First-principles data

RPBE//rev-vdW-DF2 run on SiBr(CH3)3* fragmentation step giving SiBr(CH3)2* + CH3* on an Mo(110) slab (remark: not checked against measurements) finished: surface reaction energy ΔE, each adsorbate in its own cell = 1.30 eV